formula; space group; case; theory; remark; result
solid hydrogen peroxide (HO); P41212; +1.6% biaxial strain in the (110) plane; rVV10; -; "total energy per atom referenced to zero strain 0.587 meV/atom; half-trace of the in-plane stress tensor (compression negative) 0.736 GPa"
Al2Ga2SbAs3; Pmm2; -0.75% biaxial strain in the (001) plane; GGA-PBEsol; -; "total energy per atom referenced to zero strain 0.883 meV/atom; half-trace of the in-plane stress tensor (compression negative) -0.786 GPa"
GeSi₂Sn; Cm; uniaxial [010] strain of -1.5%, laterally clamped; r²SCAN; -; "total energy per atom referenced to zero strain 2.339 meV/atom; tension-positive uniaxial stress -2.046 GPa"
CaO (quicklime); -; (110) in-plane biaxial strain of -2%; rigid-ion Morse (force field); -; "total energy per atom referenced to zero strain 7.875 meV/atom; half-trace of the in-plane stress tensor (compression negative) -4.784 GPa"
Mg₂SiO₄ (magnesium orthosilicate); Fd3̄m; (001) in-plane biaxial strain of -2.4%; rigid-ion Morse (force field); -; "total energy per atom referenced to zero strain 12.17 meV/atom; half-trace of the in-plane stress tensor (compression negative) -8.808 GPa"
Cu₂PS₄; I4̄2m; (001) in-plane biaxial strain of +1.2%; SevenNet-l3i5 (machine-learned potential); -; "total energy per atom referenced to zero strain 0.415 meV/atom; half-trace of the in-plane stress tensor (compression negative) 0.290 GPa"
IrPtSn₄; P4/mmm; (001) in-plane biaxial strain of +0.8%; SG4; -; "total energy per atom referenced to zero strain 1.567 meV/atom; half-trace of the in-plane stress tensor (compression negative) 1.501 GPa"
SrO₂ (strontium peroxide); Cmcm; +0.75% strain applied along the [001] axis; TM; doubtful: it relaxed to a cell whose proportions differ from the given one's by over 8%; "total energy per atom referenced to zero strain 0.359 meV/atom; tension-positive uniaxial stress 1.226 GPa"
Br₄Li₂Mg; Cmmm; +1.5% shear deformation between [100] and [001]; LAK; -; "total energy per atom referenced to zero strain 0.168 meV/atom; shear stress τ 0.149 GPa"
BiCa₂Rb₂Sb; P4mm; +3% strain applied along the [100] axis; r²SCAN; -; "total energy per atom referenced to zero strain 3.804 meV/atom; tension-positive uniaxial stress 0.964 GPa"
AlSb (aluminum antimonide); P6₃/mmc; +2% biaxial (0001) strain at constant perpendicular cell length; rMS-RPBEl; doubtful; total energy per atom referenced to zero strain 8.172 meV/atom
Ge₃Si; P3m1; (0001) in-plane biaxial strain of +2%; Tersoff (force field); -; "total energy per atom referenced to zero strain 10.15 meV/atom; half-trace of the in-plane stress tensor (compression negative) 3.588 GPa"
C₂CaN₂Se₂; C2/c; +1.2% strain applied along the [010] axis; optPBE-vdW; -; "total energy per atom referenced to zero strain 0.256 meV/atom; tension-positive uniaxial stress 0.385 GPa"
AgAlO2; Pna21; +1.2% shear strain between [001] and [010]; r²SCAN; -; "total energy per atom referenced to zero strain 0.214 meV/atom; shear stress τ 0.451 GPa"
O₈TiZr₃; P4̄3m; (001) in-plane biaxial strain of +1.6%; r²SCAN+D3(BJ)-ATM; -; "total energy per atom referenced to zero strain 7.352 meV/atom; half-trace of the in-plane stress tensor (compression negative) 6.620 GPa"
ZnSe (zinc selenide); -; +3% strain applied along the [001] axis; Stillinger-Weber (force field); -; "total energy per atom referenced to zero strain 3.845 meV/atom; tension-positive uniaxial stress 1.841 GPa"
CaMgTe₂; R3̄m; (0001) in-plane biaxial strain of -3.6%; GGA-PBEsol; -; "total energy per atom referenced to zero strain 20.58 meV/atom; half-trace of the in-plane stress tensor (compression negative) -3.381 GPa"
BeS₄TeZn₄; R3m; -2.4% strain applied along the [112̄0] axis; PET-MAD-S 1.6 (machine-learned potential); -; "total energy per atom referenced to zero strain 3.245 meV/atom; tension-positive uniaxial stress -2.132 GPa"
Sb3AlNAs3; Cm; +3% biaxial strain in the (001) plane; GGA-PBEsol; -; "total energy per atom referenced to zero strain 8.501 meV/atom; half-trace of the in-plane stress tensor (compression negative) 1.881 GPa"
Ba₂LaO₆Ta; R3̄; (0001) in-plane biaxial strain of -1%; r²SCAN; -; "total energy per atom referenced to zero strain 2.237 meV/atom; half-trace of the in-plane stress tensor (compression negative) -2.203 GPa"
BiNbO₄ (bismuth niobate); C2/c; (001) in-plane biaxial strain of +2%; MACE-MPA-0 (machine-learned potential); -; "total energy per atom referenced to zero strain 3.752 meV/atom; half-trace of the in-plane stress tensor (compression negative) 1.798 GPa"
ZnO (zinc oxide); -; +2.25% shear deformation between [0001] and [11̄00]; GGA-PBEsol; -; "total energy per atom referenced to zero strain 0.678 meV/atom; shear stress τ 0.794 GPa"
Cd₂S₃SeZn₂; Cmm2; +3.6% strain applied along the [010] axis; MACE-MPA-0 (machine-learned potential); -; "total energy per atom referenced to zero strain 5.449 meV/atom; tension-positive uniaxial stress 2.007 GPa"
AgZnPO₄ (silver zinc phosphate); I4̄; (001) in-plane biaxial strain of +0.8%; r²SCAN+D3(BJ); -; "total energy per atom referenced to zero strain 0.260 meV/atom; half-trace of the in-plane stress tensor (compression negative) 0.379 GPa"
RbGeSbBr6; P312; -1% uniaxial strain along [0001]; GGA-PBEsol; -; "total energy per atom referenced to zero strain 0.058 meV/atom; tension-positive uniaxial stress -0.051 GPa"
MgIn₂Se₄ (magnesium indium selenide); I4̄2m; +1.6% biaxial (110) strain at constant perpendicular cell length; r²SCAN; -; "total energy per atom referenced to zero strain 3.445 meV/atom; half-trace of the in-plane stress tensor (compression negative) 1.163 GPa"
MgCu2SiS4; Pmn21; -1.2% biaxial strain in the (010) plane; SevenNet-l3i5 (machine-learned potential); -; "total energy per atom referenced to zero strain 1.927 meV/atom; half-trace of the in-plane stress tensor (compression negative) -1.352 GPa"
AuGaTe2; I-42d; +2.4% uniaxial strain along [110]; MACE-MPA-0 (machine-learned potential); -; "total energy per atom referenced to zero strain 2.258 meV/atom; tension-positive uniaxial stress 0.968 GPa"
HfZrO4; Cmmm; +1.5% biaxial strain in the (100) plane; GGA-PBEsol; -; "total energy per atom referenced to zero strain 9.248 meV/atom; half-trace of the in-plane stress tensor (compression negative) 7.859 GPa"
B19 AuTi martensite; -; (001) in-plane biaxial strain of +1%; PET-OMat-S (machine-learned potential); -; "total energy per atom referenced to zero strain 1.929 meV/atom; half-trace of the in-plane stress tensor (compression negative) 1.807 GPa"
AtCl₂Li₃; Imm2; (001) in-plane biaxial strain of +2.4%; GGA-PBEsol; -; "total energy per atom referenced to zero strain 0.677 meV/atom; half-trace of the in-plane stress tensor (compression negative) 0.159 GPa"
S₅SeW₂Zr; Cm; +2.25% biaxial (001) strain at constant perpendicular cell length; r²SCAN+rVV10; -; "total energy per atom referenced to zero strain 8.059 meV/atom; half-trace of the in-plane stress tensor (compression negative) 2.651 GPa"